interstitial oxygen in low-density amorphous InGaZnO₄ (5.24 g/cm³) / HSE06 (relaxed in HSE06) (remark: a learned potential made the glass; not checked against measurements; it may sooner change its charge at some sites; a lower hop is often missed; the sites that gave a value needn't be typical) / standard deviation over sites of the lowest single-hop barrier (charge -2, the spare oxide ion moves on): 0.41 eV
interstitial H in amorphous Sn-Zn oxide (Sn:Zn = 1:2) / HISS (remark: a learned potential made the glass; not checked against measurements) / standard deviation over sites of the lowest single-hop barrier for proton transfer to another O, charge +1: 0.39 eV
F on O's site in amorphous Ga2O3 / DD-PBE0 (remark: a learned potential made the glass; not checked against measurements; a lower hop is often missed; one hop doesn't show how mobile it is) / σ(E_m,min) over sites, F single hop, q = +1: 0.65 eV
H-occupied O vacancy in amorphous In-Si oxide with In:Si = 5:1 / HSE06 (remark: a learned potential made the glass; not checked against measurements; in r2SCAN it would probably ionise first at some sites) / standard deviation over sites of the lowest single-hop barrier, charge +1, from H on metal to a hydroxyl: 0.50 eV / standard deviation of the minimum single-jump activation energy across sites (H hopping among metals, charge +1): 0.52 eV
H-occupied O vacancy in amorphous In-Mg oxide with In:Mg = 5:1 / HSE06 (remark: a learned potential made the glass; not checked against measurements; in r2SCAN it would probably ionise first at some sites) / standard deviation of the minimum single-jump activation energy across sites (H hopping among metals, charge +1): 0.53 eV
a-In-Ge-O (In:Ge = 5:1) containing an H_i defect / HSE06 (remark: a learned potential made the glass; not checked against measurements) / standard deviation over sites of the lowest single-hop barrier for proton transfer to another O, charge +1: 0.30 eV
amorphous indium zinc oxide (5:1 In:Zn) with one O replaced by Cl / r2SCAN (remark: a learned potential made the glass; not checked against measurements; a lower hop is often missed; one hop doesn't show how mobile it is) / σ(E_m,min) over sites, Cl single hop, q = +1: 0.70 eV
H-occupied O vacancy in amorphous In-Si oxide with In:Si = 14:1 / HISS (remark: a learned potential made the glass; not checked against measurements; in r2SCAN it would probably ionise first at some sites) / standard deviation over sites of the lowest single-hop barrier, charge +1, from H on metal to a hydroxyl: 0.25 eV / standard deviation of the minimum single-jump activation energy across sites (H hopping among metals, charge +1): 0.34 eV